{"compound": "gaseous ScCl3(SMe2)⁻", "system": "doublet, anion of: trichloro(dimethyl sulfide)scandium", "method": "ωB97X-D3(BJ)", "largest chlorine–scandium–sulfur bond angle [°]": 134}
{"compound": "gaseous ScCl3(SMe2)⁺", "system": "doublet, cation of: trichloro(dimethyl sulfide)scandium", "method": "ωB97X-D3(BJ)", "largest chlorine–scandium–sulfur bond angle [°]": 86}